Computed values

tetragonal Ni4Pd5Ag (space group P4/mmm, no. 123) by r2SCAN => states at the Fermi level 1.09 per eV per atom
rhombohedral Y2MgRhO6 (space group R3, no. 146) by r2SCAN => electrons per atom (filled shells, Y 4d) 1.2, band centre from the valence band top (filled shells, Y 4d) -3.74 eV, electrons per atom (filled shells, Rh 4d) 6.9, band centre from the valence band top (filled shells, Rh 4d) -3.40 eV, electrons per atom (filled shells, O 2p) 5.0, band centre from the valence band top (filled shells, O 2p) -3.25 eV
orthorhombic K2BaOsO5 (space group Immm, no. 71) by r2SCAN => electrons per atom (filled shells, O 2p) 5.0, band centre from the valence band top (filled shells, O 2p) -3.23 eV
monoclinic Nb4V2Zn3C3 (space group C2/c, no. 15) by r2SCAN => nearest neighbours (V–C) 2.03 Å, nearest neighbours (Nb–C) 2.16 Å, nearest neighbours (Zn–Zn) 2.62 Å
monoclinic CsAu2F7 (space group C2/c, no. 15) by r2SCAN => nearest neighbours (Au–F) 1.90 Å, nearest neighbours (Cs–F) 3.06 Å
FeAsO4 (space group P6422) by r2SCAN+U => energy above hull 71 meV/atom, density 3.01 g/cm³ [lab value: FeAsO4 (monoclinic, P21/c): density = 4.32 g/cm³ (single crystal, specific gravity)]
tetragonal La2TiAu3Ge4 (space group P-4m2, no. 115) by r2SCAN => plasma frequency 2.10 eV, rms Fermi velocity 2.96 ×10⁵ m/s, resistivity times mean free path 39.8 ×10⁻¹⁶ Ω m², lowest plasma frequency 0.97 eV, highest plasma frequency 2.49 eV, resistivity times mean free path along best axis 29.5 ×10⁻¹⁶ Ω m²
orthorhombic ScZnGaSi (space group Pmmm, no. 47) by r2SCAN => mean Bader charge (Sc) 1.41 e, mean Bader charge (Zn) -0.16 e, mean Bader charge (Ga) -0.37 e, mean Bader charge (Si) -0.89 e
Zr4Ge3Si (space group Pm) by r2SCAN => interband ε2 (0.5 eV) 68, interband ε2 (0.75 eV) 52, interband ε2 (1 eV) 38, interband ε2 (1.25 eV) 31, interband ε2 (1.5 eV) 25, interband ε2 (2 eV) 18
trigonal BiCoRuO6 (space group P312, no. 149) by r2SCAN+U => electrons per atom (filled shells, Bi 6s) 1.6, band centre from the Fermi level (filled shells, Bi 6s) -8.75 eV, electrons per atom (filled shells, Bi 6p) 1.1, band centre from the Fermi level (filled shells, Bi 6p) -4.81 eV, electrons per atom (filled shells, Co 3d) 7.1, band centre from the Fermi level (filled shells, Co 3d) -2.64 eV
tetragonal Pd3Pt2 (space group I4/mmm, no. 139) by r2SCAN => interband ε2 (3 eV) 11, interband ε2 (5 eV) 4.3
Na4PbF6 (space group Cmcm) by r2SCAN => electrons per atom (filled shells, Pb 6s) 1.9, band centre from the valence band top (filled shells, Pb 6s) -4.38 eV, electrons per atom (filled shells, Pb 6p) 0.7, band centre from the valence band top (filled shells, Pb 6p) -3.03 eV, electrons per atom (filled shells, F 2p) 5.8, band centre from the valence band top (filled shells, F 2p) -1.94 eV